Simulation summary

[HSE06 hybrid DFT] La4Pd3Pt [Pmm2, no. 25]: cell volume per atom = 25.7 Å³/atom
[HSE06 hybrid DFT] Pb6SSe3Te2 [Pmm2, no. 25]: calculated largest eigenvalue gap in the neighborhood of the Fermi level = 0.767 eV, calculated HOMO-LUMO gap = 0.767 eV
[r2SCAN meta-GGA] NZr4 [Pm-3m, no. 221]: density of states within about 0.4 eV of the Fermi energy = 0.804 states/eV per atom
[vdW-DF2] Co2RuSc3Sn3 [P-62m, no. 189]: density of states within about 0.2 eV of the Fermi energy = 0.688 states/eV per atom, spin polarization near the Fermi level = -5.32 %
[DFT-LDA] Sn4GeTe5 [I4], (100) surface, 9.8 Å film (remark: doubtful: it includes the strain energy of another functional's geometry): E_surf = 0.36 J m-2
[GW (G0W0 from r2SCAN)] two-layer pseudowollastonite (calcium metasilicate), Bi atom occupying a Si lattice site (Bi_Si) (site 1 of 2), substituted fraction x = 1/6: calculated HOMO-LUMO gap = 3.323 eV
[GGA-PBEsol] Ca2MgS3 [Immm, no. 71]: cell volume per atom = 20.7 Å³/atom
[HSE06 hybrid DFT] As2Nb7P6Ta [Cm, no. 8], neutral P vacancy (V_P) (site 1 of 6), cell size N_atoms = 32: density of states within about 0.4 eV of the Fermi energy = 0.245 states/eV per atom
[r2SCAN meta-GGA] cadmium iodide, Br atom occupying an I lattice site (Br_I) in a sheet, substituted fraction x = 1/24: E_vac − E_CBM = 3.76 eV
[HSE06 hybrid DFT] BeTe [F-43m], Ge substituting for Te, 1 in 27 (remark: doubtful): substitution energy E_sub = 3.61 eV
[r2SCAN meta-GGA] iridium monoboride [P63/mmc, no. 194], Al atom occupying a B lattice site (Al_B), substituted fraction x = 1/16: substitution energy E_sub = 0.72 eV
[GGA-PBEsol] V2MoIr [Fm-3m], Sn substituting for V, 1 in 16: substitution energy E_sub = 0.84 eV
[r2SCAN+SOC] TiW6 [R-3m, no. 166], neutral Ti vacancy (V_Ti), cell size N_atoms = 28: density of states within about 0.4 eV of the Fermi energy = 0.522 states/eV per atom
[r2SCAN+SOC] Nb4Pt [Fmmm, no. 69], neutral Pt-on-Nb antisite (Pt_Nb) (next to 10 Nb and 4 Pt), cell size N_atoms = 35: density of states within about 0.4 eV of the Fermi energy = 0.932 states/eV per atom
[GGA-PBEsol] Al2B2Ru3 [Cmmm, no. 65], Si atom occupying an Al lattice site (Si_Al), substituted fraction x = 1/10: substitution energy E_sub = 0.33 eV
[HSE12s] CaLa2O6Ru [P21/c, no. 14], neutral Ca-on-Ru antisite (Ca_Ru), cell size N_atoms = 40: calculated HOMO-LUMO gap = 0.000 eV, total magnetic moment per cell = 8 μB, maximum spin magnetic moment on a single atom = 1.964 μB
[r2SCAN meta-GGA] AlCu3 [P3m1, no. 156], (11-20) surface, 5.3 Å thick film: calculated energy band gap = 0.00 eV
[GGA-PBEsol] AlMnPt2, (110)-oriented slab, ~12 Å thick, outermost Al replaced by Zn: ⟨d_NN⟩ = 2.591 Å, vertical distance between the top and bottom atoms = 10.65 Å, shortest interatomic distance between a substituted site and the remainder of the film = 2.636 Å
[PET-MAD-S 1.6 (machine-learned potential)] SC16 gallium arsenide, Ca atom occupying a Ga lattice site (Ca_Ga), substituted fraction x = 1/16: substitution energy E_sub = -0.78 eV
[HSE06 hybrid DFT] Ba3Ga2, (110)-oriented slab, approximately 12 Å thick: workfunction = 2.26 eV
[r2SCAN meta-GGA] Ca3AgIn2 [P4/mmm], (110) surface, 13.1 Å film: E_surf = 0.66 J m-2
[GGA-PBEsol] Ge2Si13Yb9 [P1, no. 1], near configuration: density of states within about 0.4 eV of the Fermi energy = 3.248 states/eV per atom, pair interaction energy E_int (negative values indicate attraction) = -0.141 eV
[GGA-PBEsol] Fe2Sb3 [R-3c, no. 167], (10-11) surface, 5.2 Å thick film: E_surf = 0.70 J m-2
[r2SCAN meta-GGA] CaPtP [Pmc21], (110) surface, 3.8 Å film: VBM depth below vacuum = 2.60 eV